Computed values

According to r2SCAN meta-GGA, Al1 Ca1 Ga3(100) surface in I4mm (6.5 Å thin film) has a mean distance to the nearest neighbour of 2.726 Å, a distance between the film's outermost nuclei of 4.702 Å and a shortest distance between two atoms of 2.583 Å.

At the DFT (PBEsol) level, a (100) slab of Pd1 Ta8 (about 10 Å thick, with titanium in place of the outermost tantalum) shows a mean distance to the nearest neighbour of 2.741 Å, a height between the outermost atoms of 7.783 Å and a distance from a replaced site to the nearest atom of the rest of the film of 2.683 Å.